Calculated properties

r2SCAN run on BaMg4Ag4 (#87) finished: bulk modulus = 43 GPa